DFT results

Within r2SCAN+rVV10, a surface Al atom (bonded to 3 N, and to As of the adsorbate; 0.1 Å below the adsorbate-free surface's top heavy atom) beside intact adsorbed AsH3 on AlN(10-10) (clean surface) (areal coverage of 1.08 per square nanometer) (remark: at best metastable, as a reacted form is lower) is found to have a minimum Al–N bond length of 1.78 Å, a maximum Al–N bond length of 1.87 Å and a d(Al–As_ads) of 2.61 Å.